tetragonal strontium hafnium oxide, (1 0 0) surface, film thickness 8.7 Å | DFT-PBE | electron affinity (EA): 2.34 eV
CsCl-type AgLi (Pm-3m, no. 221), (1 1 0) surface, film thickness 11.2 Å | DFT-PBE | workfunction: 3.51 eV
CuAu-ordered GaInP2 (P-4m2, no. 115), In-site Mg, substituted fraction x = 1/8 | PBEsol+D3(BJ) (remark: doubtful: it includes the strain energy of another functional's geometry) | substitution energy E_sub: 0.16 eV
tetragonal Ga-Sn compound GaSn (I-4m2, no. 119), (1 0 0) surface, film thickness 8.3 Å | PET-OMat-S (machine-learned potential) | surface energy per unit area: 0.36 J m⁻²
monoclinic Mg4ZrTiO8 (magnesium zirconium titanium oxide) (C2/m, no. 12), neutral interstitial O, 28 atoms per supercell | DFT-PBEsol | maximum host-atom displacement: 0.781 Å
TiTaSi4 (Amm2), Ge substituting for Si (site 3 of 4), 25% Ge | r2SCAN+SOC | near-Fermi-level density of states (DOS, window half-width ≈ 0.4 eV): 0.404 states/eV per atom
orthorhombic nickel monogermanide, (0 0 1) surface, film thickness 5.7 Å | DFT-PBEsol | avg. NN distance rNN: 2.318 Å | geometric slab thickness excluding atomic radii: 4.435 Å | separation of the closest pair of atoms: 2.306 Å
monoclinic ScAlN2 (scandium aluminum nitride) (C2/m, no. 12) | DFT-PBE | mean atomic volume: 10.1 Å³ per atom
Pd (palladium), (0 0 1) surface, film thickness 7.7 Å | DFT-PBEsol | near-Fermi-level density of states (DOS, window half-width ≈ 0.2 eV): 2.088 states/eV per atom
trigonal ScGaAlN3 (scandium gallium aluminum nitride) (P3m1, no. 156), Ga-site Cd (site 2 of 2), substituted fraction x = 1/6 | DFT (LDA) (remark: doubtful) | M_tot per cell: 0.000 Bohr magnetons | maximum local spin moment: 0.000 Bohr magnetons
monoclinic GeO8Si2Sn (P2, no. 3) | MS2 (remark: doubtful: it includes the strain energy of another functional's geometry) | ΔEf: -2.23 eV per atom
rock salt calcium monosulfide (Fm-3m, no. 225) | DFT-PBEsol | lattice constant a: 5.641 Å; vs measured: a = 5.69 Å (cubic)
rock salt zirconium(III) nitride, N-site C, substituted fraction x = 1/16 | DFT-PBEsol | near-Fermi-level density of states (DOS, window half-width ≈ 0.4 eV): 0.309 states/eV per atom
orthorhombic Cd3CoS4 (cadmium cobalt sulfide) (Amm2, no. 38) | DFT-r2SCAN | maximum local spin moment: 2.505 Bohr magnetons
cubic BrClNa6O2 (Fm-3m, no. 225), Br-site Se, substituted fraction x = 1/4 | DFT-PBEsol | substitution energy E_sub: 2.17 eV
monoclinic W-Mo compound W2Mo3 (C2/m, no. 12), (1 1 0) surface, film thickness 12.6 Å | DFT-PBEsol | near-Fermi-level density of states (DOS, window half-width ≈ 0.2 eV): 0.797 states/eV per atom